Simulation summary

Compound & Case & Functional & Remark & Result \\
\hline
amorphous HfO$_{2}$ with 6.7 F atoms/nm² & surface Hf atom (bonded to 7 O, and to Cl of the adsorbate; 3.8 Å below the adsorbate-free surface's top heavy atom) beside intact adsorbed BCl3, coverage 0.84 per nm² & PBEsol ΔSCF on r2SCAN+rVV10 geometries & its lab check passed, but had no case like this; one small patch, and a learned potential made the glass; the surface is metastable, as it has a lower form; less sure for a transition metal in a compound & core-level Hf 4f7/2 binding-energy shift (relative to the substrate's own line) 0.63 eV \\
amorphous indium zinc oxide with an atomic In:Zn ratio of 1:2 & O atom (bonded to 1 In and 3 Zn; 2.74 Å from the defect) at an O vacancy holding one H (charge +1; as H on metal; the missing O was bonded to 2 In and 2 Zn; nearest metals Zn at 1.9 Å, In at 2.1 Å, In at 2.2 Å, Zn at 2.7 Å and Zn at 3.4 Å) & r2SCAN & not checked against measurements; a learned potential made the glass; includes a lasting rearrangement of the glass; without the cell's charged background, about 0.2 eV higher per unit of positive charge; with the core hole its sign may differ & initial-state O 1s binding-energy shift (relative to its element's mean in the defect-free film) 0.17 eV; initial-state O 1s binding-energy shift (relative to the same atom without the defect) 0.21 eV \\